Calculated properties

At the r2SCAN+U level, Co3Fe9O16 (space group P2) shows a splitting (bipolar) of 0.00 eV.

At the r2SCAN+rVV10 level, manganous bromide (space group P-1) shows a splitting (bipolar) of 0.00 eV.